Calculated properties

When romarchite (SnO) (ε_biax = +1.2% in the (001) plane) is calculated with rev-vdW-DF2, the lowest optical phonon frequency at Γ (imaginary shown as negative) is 108.7 cm^-1.

We ran GW (G0W0 from PBE) on NaCl-type NaH and found that its theoretical energy band gap is 6.10 eV.

We ran LDA on Sr2AsF in P4/mmm (remark: doubtful) and found that its Hill shear modulus is 34.12 GPa, its Young's modulus (Voigt–Reuss–Hill average) is 84.28 GPa, its stiffness matrix element C11 is 120.1 GPa, its stiffness matrix element C12 is 46.28 GPa, its stiffness matrix element C13 is 12.60 GPa and its stiffness matrix element C33 is 102.1 GPa.

We ran MACE-MPA-0 (machine-learned potential) on LiSrNb2O6 in Cmmm and found that its enthalpy of formation is -2.73 eV/atom.

When HgB2ZrO6 in R-3 is calculated with revTPSS, the theoretical energy band gap is 2.36 eV.

We ran PET-OMAD-S (machine-learned potential) on PbSiGe2 in P3m1 (remark: without LO-TO splitting) and found that its ω_max(Γ) is 348 cm^-1.

We ran PBEsol on w-BN in P63mc (+1.6% biaxial strain in the (10-10) plane) and found that its energy difference ΔE with respect to the unstrained lattice is 9.123 meV atom⁻¹ and its average in-plane stress (tensile positive) is 15.55 GPa.

We ran PBEsol on SnSi4C3Ge2 in P3m1 (2.5 GPa) and found that its unit-cell parameter a is 3.437 angstrom, its lattice parameter c is 14.60 angstrom, its calculated density is 4.585 g/cm3, its avg. NN distance rNN is 1.999 angstrom, its minimum first-shell distance around Si is 1.858 angstrom and its longest Si bond length in the first coordination shell is 2.053 angstrom.